Computed values

Task: estimate the r²SCAN+rVV10 result for MgIrSbS3 (space group P21).
Answer: shear modulus 61 GPa and modulus of elasticity 153 GPa

Q: What does r2SCAN give for In3PS4 (space group I-43m)?
A: The net spin moment is 0.00 μB per atom.

Task: estimate the G0W0@r²SCAN result for Al2BeS4 (space group Fd-3m).
Answer: hole complexity factor (G0W0) 19.2, G₀W₀ quasiparticle hole mass in the direction of smallest mass 0.66 m_e, m_h* (G0W0, heaviest direction) 0.66 m_e, assured Fermi surface complexity factor for holes from G0W0 19.2 and assured hole density-of-states effective mass (G0W0) 4.71 m_e

Task: estimate the HSE06 result for Ta2Sn2O7 (space group Fd-3m).
Answer: theoretical E_g 2.31 eV

Q: What does strained cells' stresses (r²SCAN+rVV10) give for chalcopyrite In0.5Ga0.5P (temperature: 300, bands: hse06, carriers: holes, doping: 19)?
A: The P-wave modulus (AMSET input) is 138 GPa.

Task: estimate the PBEsol, with HSE06's band energies result for Ga2ZnGeAs4 (space group I-42m) (carriers: electrons).
Answer: electron mobility along the highest-mobility axis (full matrix elements) 17000 cm²/(V s), μ_n in the basal plane of a hexagonal, trigonal or tetragonal structure 16000 cm²/(V s), c-axis electron mobility (tetragonal, trigonal or hexagonal) 17000 cm²/(V s), electron mobility weighted by the density-of-states effective mass to the power 3/2 250 cm²/(V s), electron transport lifetime τ_tr 630 fs and absolute value of the Seebeck coefficient S at n = 10¹⁸ cm⁻³ (n-type, same model) 130 μV K⁻¹

Q: What does a fit to the RPA's screening (on r²SCAN's bands) give for CuCaLiSiS4 (space group I-4)?
A: The inverse range of the dielectric screening is 1.27 Å⁻¹.

Q: What does DD-RSH-CAM with spin-orbit coupling give for ZrMgCu2O4 (space group P2/m)?
A: The theoretical E_g is 4.10 eV.